Calculations on p-type carriers in Ca3AsBr3 [Pm-3m] with r2SCAN with spin–orbit coupling yield a thermopower at 300 K for a doping level of 1e+18 cm⁻³ of 457 uV/K, a thermopower at 300 K for a doping level of 1e+19 cm⁻³ of 263 uV/K, a thermopower at 300 K for a doping level of 1e+20 cm⁻³ of 102 uV/K and a thermopower at 300 K for a doping level of 1e+21 cm⁻³ of 40 uV/K.
With DFT (r2SCAN), we obtain for LaBiO2Te [I4mm] a frequency of the highest polar LO mode of 495 cm^-1.
Calculations on manganese(II) selenite [P21/c] (at 300 K) with r2SCAN+U yield a median phonon mean free path for heat conduction of 6.8 nm, a v_median of heat-carrying phonons of 2.1 km s⁻¹ and a median relaxation time τ of the heat carriers of 3.3 ps.
Calculations on gadolinium indate [Pnma] with r2SCAN and HSE06 yield an electronic dielectric constant of 4.15, a lattice contribution to the permittivity ε_latt of 22.4, an index of refraction (n) of 2.04, a Δn of 0.044, a sub-gap reflectivity R of 0.117 and an electronic polarisability of 8.07 Å³ per formula unit.
With r2SCAN with spin–orbit coupling, we obtain for holes in wurtzite CuI [P63mc] a thermopower at 300 K for a doping level of 1e+18 cm⁻³ of 482 uV/K, a thermopower at 300 K for a doping level of 1e+19 cm⁻³ of 292 uV/K, a thermopower at 300 K for a doping level of 1e+20 cm⁻³ of 139 uV/K and a thermopower at 300 K for a doping level of 1e+21 cm⁻³ of 40 uV/K.
With HSE06 with spin–orbit coupling, we obtain for negative charge carriers (e⁻) in spinel zinc indate [Fd-3m] a largest ratio of power factor to scattering time at 300 K of 2.0 ×10¹⁰ W/(m K² s), a largest ratio of power factor to scattering time at 600 K of 5.6 ×10¹⁰ W/(m K² s) and a largest ratio of power factor to scattering time at 900 K of 10 ×10¹⁰ W/(m K² s).
Calculations on CaAgBi [P63mc] (at 300 K) with r2SCAN+rVV10 yield an upper cut-off frequency enclosing 50% of the integrated spectral thermal conductivity κ(ω) of 35 cm^-1 and an upper cut-off frequency enclosing 90% of the integrated spectral thermal conductivity κ(ω) of 135 cm^-1.
With DFT (r2SCAN), we obtain for NaGaCr2O8 [C2/m] (at 300 K) a median velocity of phonons carrying heat along the best-conducting direction of 2.8 km s⁻¹ and a median heat-carrier lifetime in the most thermally conductive direction of 3.3 ps.